Simulation summary

* SnPbTe2 (space group P4/mmm, tetragonal): DFT-LDA (remark: doubtful: it includes the strain energy of another functional's geometry) PbTe–SnTe mixing energy (Fm-3m endmembers as reference) 6.380 meV atom⁻¹